DFT results

LAK predicts that CaAu2 in Imma (r2SCAN structure, axes a < b < c) has a ballistic conductance per unit area across the (111) plane of 0.491 ×10¹⁵ S/m².
ωB97M-V/SMD//B3LYP-D4 predicts that the second intermediate in the aqueous cleavage of the Ge-Si bond of Ge(SiH3)(OH)2-SiH3 (a cluster model of SiGe) by water (helped by F⁻) (3 further explicit waters, etchant at 1 mol/L, associative path; at this point: with the bond broken and a new group on the center) has an IAO atomic charge at the Ge centre of 1.30 e and a partial charge on the leaving silicon from intrinsic atomic orbital analysis of -0.28 e.
DFT-r2SCAN predicts that an O atom (bonded to 3 In and 1 Zn; 2.77 Å from the defect) at interstitial H (charge +1; as a hydroxyl; nearest metals Zn at 2.4 Å, Zn at 2.5 Å, Zn at 2.5 Å, Zn at 2.5 Å and In at 2.6 Å) in amorphous ternary oxide containing indium and zinc in a mole ratio of 1 to 3 (remark: not checked against measurements; a learned potential made the glass; without the cell's charged background, about 0.2 eV higher per unit of positive charge; with the core hole its sign may differ) has an initial-state contribution to the O 1s binding energy shift from the average over O atoms in the defect-free film of 0.09 eV and a ΔEB(O 1s, initial state) with respect to the same site in the defect-free cell of 0.18 eV.
rev-vdW-DF2 gives O_Al in CoAl(110) (Al/Co-terminated, site depth 2.1 Å) (O relaxes off the site) (remark: this method missed its lab check on pure metals) a substitution energy of O for Al (O referenced to gas-phase H₂O minus H₂, Al to solid Al) of 3.58 eV and a solute segregation energy (zero at the corresponding site 4.1 Å deep, negative where this site is more stable) of -0.74 eV.
ωB97M-V//r2SCAN+rVV10 predicts that the reaction N-H* + HfCl4 → N-HfCl3* + HCl on β-Si₃N₄(0001) with a mixed termination of Si-H at 6.0 nm⁻² and NH at 6.0 nm⁻² (1.50 nm² cell) (remark: not checked against measurements; the gaseous product is hardly bound there) has a ΔEr for forming the adsorbed products from the non-interacting reactants of 0.72 eV.
r2SCAN+rVV10//rev-vdW-DF2 gives O₃ adsorbed on the (0001) face of ruthenium with an existing adlayer of 2.5 acac/nm² (1.59 nm² cell, acac: acetylacetonate) (remark: the same calculation in rev-vdW-DF2 missed its lab check on clean surfaces; includes a transfer of charge that depends on the cell, and is probably overstated; an adsorbed state may be short-lived; only a state on top of the layer, and a chemisorbed one may have been missed; it may split as it lands) an adsorption energy, with more negative values meaning stronger binding of -1.38 eV.
DFT-r2SCAN predicts that an O atom (neighbours Ga at 1.86 Å (which has 3 O), Zn at 2.02 Å (5 O), In at 2.39 Å (6 O), In at 2.41 Å (6 O); 2.91 Å from the defect) at an O vacancy (charge +1; the missing O was bonded to 1 In, 1 Ga and 2 Zn; nearest metals Ga at 1.8 Å, Zn at 2.2 Å, Zn at 2.3 Å, In at 2.5 Å and Zn at 3.5 Å) in amorphous InGaZnO_x (In/Ga/Zn molar ratio 2/1/3) (remark: not checked against measurements; a learned potential made the glass; this form is never the stable one in HSE06) has a ¹⁷O isotropic hfcc of -36.9 MHz, a smallest-magnitude ¹⁷O A-tensor principal component of -25.8 MHz, an intermediate-magnitude principal component of the oxygen-17 hyperfine interaction of -25.9 MHz and a ¹⁷O hyperfine tensor eigenvalue of greatest magnitude of -58.9 MHz.
ωB97M-V//ωB97X-D3(BJ) predicts that the gas-phase dissociative electron attachment e⁻ + SnH3(vinyl) → SnH2(vinyl) + H⁻ (remark: not checked against measurements) has a thermodynamic threshold energy at 0 K of 2.42 eV.
HSE06 on r2SCAN geometries predicts that an O atom (neighbours Zn at 1.89 Å (which has 4 O), In at 2.04 Å (5 O), In at 2.17 Å (5 O); 2.78 Å from the defect) at an O vacancy (charge +1; the missing O was bonded to 3 In and 2 Zn; nearest metals Zn at 1.8 Å, In at 2.2 Å, In at 2.4 Å, Zn at 2.5 Å and In at 2.7 Å) in amorphous ternary oxide containing indium and zinc in a mole ratio of 1 to 2 (remark: not checked against measurements; a learned potential made the glass; it may ionize in a larger cell; this form is never the stable one in HSE06) has a ¹⁷O isotropic hfcc of -28.1 MHz, a smallest-magnitude ¹⁷O A-tensor principal component of -20.9 MHz, an intermediate-magnitude principal component of the oxygen-17 hyperfine interaction of -21.2 MHz and a ¹⁷O hyperfine tensor eigenvalue of greatest magnitude of -42.1 MHz.
harmonic transition-state theory on RPBE//rev-vdW-DF2 gives the reaction CH3N(C)CH2CN(CH2)CH3* + O* → CH3N(C)CH2CN(CH)CH3* + OH* on Ni(111) a common logarithm of the rate constant of the forward reaction in s⁻¹ per site, at 200 °C and unit coverages of 0.9, a common logarithm of the rate constant of the forward reaction in s⁻¹ per site, at 300 °C and unit coverages of 3.1, a common logarithm of the rate constant of the forward reaction in s⁻¹ per site, at 400 °C and unit coverages of 4.7 and a log10(k_rev/s⁻¹) at 300 °C, per site at unit coverages of 3.6.
PBE0-D3(BJ)//ωB97X-D3(BJ) gives the gas-phase dissociative ionization e⁻ + TaCl3(NEtMe) → TaCl2(NEtMe) + Cl⁺ + 2 e⁻ (remark: not checked against measurements; a ground state's spin is unsure) a thermodynamic threshold energy at 0 K of 17.69 eV.
r2SCAN+rVV10 gives the reaction SiH2Cl2(g) → SiH2Cl* + Cl* (dissociative adsorption) at the two atoms of the upper terrace's last dimer (bare Si and bare Si) on H-covered Si(001)-(2×1) with rebonded SB step edges, apart from the reacting sites (4.73 nm² cell) (remark: this method missed its lab check on barriers) a transition-state energy relative to the adsorbed state of 0.10 eV, an ETS − E(separated reactants) of -0.20 eV, a reverse barrier of 2.08 eV and an Ea,overall (largest energy increase from any state to a later one) of 0.10 eV.
HSE06 ΔSCF on r2SCAN+rVV10 geometries predicts that a Si atom (in C2H8NSi; bonded to 2 H and N, and to O of the surface) of the adsorbed product of the step O-SiH2(NEt2)* → O-SiH2(NHEt)* + CH2=CH2 (earlier: SiH2(NEt2)2 binds at O-H and loses NEt2 as HNEt2) on α-cristobalite SiO₂(101) slab with single (Q3) silanols at a coverage of 4.9 nm⁻² (coverage 0.61 per nm²) (remark: its lab check passed, but had no case like this; the product may have lower forms) has a Si 2p3/2 BE (vs. E_vac of the adsorbate-free surface, one-point calibration to experiment) of 107.52 eV and a Si 2p3/2 core-level shift with respect to the substrate line of -1.17 eV.
ωB97M-V//ωB97X-D3(BJ) predicts that the GaI⁺ + F + 2e⁻ channel in electron ionization of gaseous GaFI (remark: not checked against measurements) has a thermodynamic threshold energy at 0 K of 12.30 eV.
PBE0-D3(BJ)//ωB97X-D3(BJ) predicts that the gas-phase dissociation (SiF3)2O → SiF3O + SiF3 (parent molecule: hexafluorodisiloxane) (remark: not checked against measurements) has a 0 K bond dissociation energy of 6.17 eV.
harmonic transition-state theory on RPBE//rev-vdW-DF2 gives the reaction Al(CH3)3Cl* + RhCl2* → Al(CH3)2Cl* + Rh(CH3)Cl2* on Al/Rh-terminated RhAl(110) (remark: the saddle is only one stage's, and another may be higher; DFT didn't follow the whole path) a log10(k_rev/s⁻¹) at 300 °C, per site at unit coverages of 5.3.
ωB97X-D3(BJ) gives gaseous SnH3(SMe)⁻ (doublet, anion of: trihydrido(methanethiolato)tin) a net Hirshfeld charge on the Sn atom of -0.03 e, a lowest Hirshfeld charge q(H) of any H atom bonded only to the central Sn of -0.19 e, a highest Hirshfeld charge on a terminal H atom bonded to the central Sn of -0.15 e, a Hirshfeld charge on the methanethiolato ligand of -0.47 e, a Hirshfeld ρs(Sn) of 0.51 and a lowest integrated spin density of one terminal H on the central Sn (Hirshfeld partitioning) of 0.02.
RPBE//rev-vdW-DF2 predicts that F–Si bond cleavage in adsorbed SiF, leaving F* and Si*, on tetragonal WSi₂(112) with Si termination (remark: not checked against measurements; the surface itself rearranges) has a ΔE_rxn (species adsorbed separately) of -0.67 eV.
vdW-DF2 predicts that trisilylamine adsorbed on bare Co(0001) (coverage 1.19 per nm², intact) (remark: at best metastable, as a reacted form is lower in r2SCAN+rVV10) has a shortest Si-Co bond length between adsorbate and surface of 2.38 Å.
ωB97M-V/SMD//B3LYP-D4 with no outer waters predicts that [Ge(C₃H₂O₄)(OH)₄]²⁻ in aqueous solution (trigonal bipyramidal, singlet, ligand bound by 1 carboxyl O; ligand, in any protonation state: malonate) has a Wiberg bond order between germanium and the coordinated carboxyl oxygen of 0.32, a WBI_min(Ge–OH) of 0.65 and a max Wiberg BO for Ge–hydroxo bonds of 0.75.
PBE0-D3(BJ)/SMD//B3LYP-D4 gives the aqueous cleavage of the Hf-O bond of Hf(OH)3-OTi(OH)3 (a cluster model of doped or mixed HfO2) by HF (3 further explicit waters, etchant at 1 mol/L, a path on which the metal first binds the new group) (remark: this method missed its lab check; includes the metal's uptake of water; the metal may hold too few waters; forms with a further bridge, which can be much lower, were left out) a G_rel of the reactant complex (RC) at 25 °C, with the infinitely separated reactants set to zero of -47.0 kJ mol⁻¹, a relative Gibbs energy of TS1 (Hf-F formation, 25 °C, separated reactants taken as zero) of -9.3 kJ mol⁻¹, a ΔG(INT1) at 25 °C relative to separated reactants (scissile bond intact, incoming non-water ligand coordinated to the metal) of -82.6 kJ mol⁻¹, a relative Gibbs energy of TS2 (hydrogen transfer, 25 °C, separated reactants as zero) of -39.1 kJ mol⁻¹, a free energy of intermediate 2, with the bond unbroken and a new non-aqua ligand on the metal centre, relative to the isolated reactants at 25 °C of -59.2 kJ mol⁻¹ and a Gibbs free energy change from the isolated reactants to transition state 3 (hafnium–oxygen bond scission) at 25 °C of -19.0 kJ mol⁻¹.
PBE0-D3(BJ)//ωB97X-D3(BJ) gives the product complex of the gas-phase ligand exchange AlCl3 + AlH(CH3)2 → AlHCl2 + Al(CH3)2Cl (singlet) (remark: not checked against measurements) an enthalpy relative to the separated reactants at 298 K of -162.3 kJ mol⁻¹.
r2SCAN+rVV10 gives Ir on W's site in free-standing monolayer 2H-WS2 (remark: such values missed their lab check) a (−/0) charge transition level above the VBM of 1.43 eV, a (−/0) charge transition level below the CBM of 0.54 eV and a CTL (0/-1) w.r.t. vacuum of -4.52 eV.
scalar-relativistic MP2 gives the isolated neutral Mg–Cs diatomic system (lowest electronic state found, relative to the separate atoms) (remark: not checked against measurements) an E_int at R = 3 Å of 0.799 eV, an E_int at R = 3.25 Å of 0.423 eV, an E_int at R = 3.5 Å of 0.203 eV and an E_int at R = 3.75 Å of 0.083 eV.
r2SCAN+rVV10 predicts that the SnS monolayer (SnS structure type) (at +2% strain along the zigzag axis with the other axis held, relaxed from a polar start) (remark: not checked against measurements) has a 2D stress in the armchair direction (tensile positive) of 0.32 N/m and an in-plane 2D stress along zigzag (negative if compressive) of 0.78 N/m.
ωB97M-V/SMD//B3LYP-D4 with 12 explicit outer waters plus a DLPNO-CCSD(T) correction found without them gives [TiO(OH)₄]2- + C₂H₄O₃ = [TiO(C₂H₂O₃)(OH)₂]2- + 2 H₂O (aqueous) (ligand, in any protonation state: glycolate) (remark: not checked against measurements, and ωB97M-V/SMD's mean absolute error on binding constants is 1.8 log units) a logarithmic equilibrium constant log K at 25 °C of 12.4.
harmonic transition-state theory on optB88-vdW//rev-vdW-DF2 gives the loss of one H atom from adsorbed CHC to the Co/Si-terminated CoSi(100) surface, leaving C2* and H* (remark: the same calculation in rev-vdW-DF2 missed its lab check on barriers) a log10 of the forward rate coefficient in s⁻¹ at 200 °C of 3.5, a log10 of the forward rate coefficient in s⁻¹ at 300 °C of 5.1, a log10 of the forward rate coefficient in s⁻¹ at 400 °C of 6.3 and a log10(k_rev/s⁻¹) at 300 °C, per site at unit coverages of 9.8.
scalar-relativistic ωB97M-V gives the isolated neutral As–Sn diatomic system (lowest electronic state found, classical scattering by the repulsive part of the potential, by centre-of-mass energy) (remark: not checked against measurements) a momentum-transport cross section for collisions at 100 eV of 4.64 Å², a momentum-transport cross section for collisions at 300 eV of 2.98 Å², a momentum-transport cross section for collisions at 1000 eV of 1.68 Å² and a momentum-transport cross section for collisions at 3000 eV of 0.874 Å².
B3LYP-D4/C-PCM with no outer waters gives [Pt(OH)₂(H₂O)₄]2+ (solvent: water) (octahedral, singlet) a d(Pt–OH) of 1.951 Å, a distance from Pt to the nearest coordinated water oxygen of 2.020 Å and a longest Pt–OH2 bond length of 2.101 Å.
LAK on r2SCAN geometries gives an O atom (neighbours Ga at 1.85 Å (which has 4 O), Ga at 1.86 Å (4 O), In at 2.21 Å (5 O); 2.96 Å from the defect) at an O vacancy holding one H (charge +1; as H on metal; the missing O was bonded to 2 In and 1 Ga; nearest metals Ga at 2.0 Å, In at 2.1 Å, In at 2.7 Å, Ga at 3.0 Å and Zn at 3.3 Å) in low-density non-crystalline InGaZnO₄ (mass density 5.53 g/cm³) (remark: such values missed their lab check; a learned potential made the glass) a NQCC C_Q for ¹⁷O of 4.18 MHz and a ηQ of 0.72.
ωB97M-V//ωB97X-D3(BJ) predicts that the gas-phase dissociative ionization e⁻ + Si(OMe)4 → Si(OMe)3⁺ + OCH3 + 2 e⁻ (remark: not checked against measurements) has a thermodynamic threshold energy at 0 K of 11.30 eV.
B2GP-PLYP-D3(BJ)//ωB97X-D3(BJ) gives the gas-phase dissociative ionization e⁻ + SiMeBr3 → SiMeBr2 + Br⁺ + 2 e⁻ (remark: not checked against measurements) a thermodynamic threshold energy at 0 K of 15.58 eV.